crystal	symmetry	method	theoretical band gap [eV]	experimental value
LiSbS2	Pnma	HSE06	2.40	-
barium metavanadate (BaV2O6)	C222, orthorhombic	DD-r2SCANH with spin-orbit coupling	5.62	-
Sr(ClO4)2	Fddd	r2SCAN+rVV10	6.58	-
ScRhGe2	Pnma, orthorhombic	r2SCAN	0.00	-
Rb2NaBiCl6	Fm-3m, cubic	r2SCAN+rVV10	4.20	-
SrAlTaO5	C2/c, monoclinic	HSE06	5.56	-
Y4Ge2BrCl3	Pm	HSEsol	0.44	-
Ba2SnWO6	R3, rhombohedral	HSE06	2.55	-
RaBaHf2O6	Fm-3m, cubic	HSE06	5.20	-
Se	P3121	HSE06	0.00	Se (hexagonal, P3121): band gap = 1.74 eV (300 K, direct)
Ra2BaTeO6	Fm-3m, cubic	DD-r2SCANH with spin-orbit coupling	6.37	-
UNbO4(OH)2	P2_1/c, monoclinic	HSE06	3.26	-
LiAlF4	Cccm	HSE06	9.80	-
IrSeI	Pnma, orthorhombic	HSE06	0.85	-
orthorhombic lead chloride	-	HSE06	4.83	band gap = 4.86 eV (orthorhombic, 5 K, from n=1 and n=2 excitons, assumed hydrogenic, exciton series)
Rb2CuRhI6	Fm-3m, cubic	HSE06	0.35	-